{"formula": "an O vacancy with added N near the interface of amorphous HfO2 on monolayer WS2", "case": "1.1 Å into the amorphous HfO2 from interface 1", "xc": "r2SCAN+rVV10", "remark": "one site in one model; shallow levels aren't counted", "stable charge with the Fermi level at the VBM of monolayer WS2 [e]": 1, "stable charge with the Fermi level at the CBM of monolayer WS2 [e]": -1}